When a vacant O site near the interface of (001)-oriented monoclinic HfO<sub>2</sub> on amorphous SiO<sub>2</sub> (1.5 Å into the monoclinic HfO2 from interface 1, total charge 0, reaction: the O vacancy + H2 → 2 H on its cations) is calculated with r²SCAN (remark: one path at one site in one model; the H2 is bound to the site; a doubtful saddle; no saddle lies above both ends; not checked against measurements), the reverse barrier is 1.38 eV.
We ran HSE on a substitutional Al impurity at the Hf site complexed with a H interstitial (Al<sub>Hf</sub>–H<sub>i</sub>) in monoclinic HfO<sub>2</sub> [No. 14] (net spin 1 μB at charge -1 and 0 μB at charge -2, in a metastable form at charge -1) (remark: one charge is never the lowest (negative U); it has rearranged away from the named sites; one vibration describes it poorly; such barriers missed their lab check, and real ones can be far lower) and found that its classical capture barrier from the configuration-coordinate curves (electron capture at charge -1) is 0.20 eV and its Marcus capture barrier (electron capture at charge -1) is 0.20 eV.